Calculated properties

crystal & symmetry & case & theory & remark & result \\
\hline
HgC4N2H4Br2 & C2/m & neutral N vacancy, 26-atom cell & M05-2X & doubtful & computed widest DOS gap near the Fermi level E$_{F}$ 4.702 eV \\
Na2ZrF6 & P-31m & neutral O interstitial, 27-atom cell, from the pure elements & LDA & doubtful: it includes the strain energy of another functional's geometry & ΔE$_{f}$ 2.21 eV \\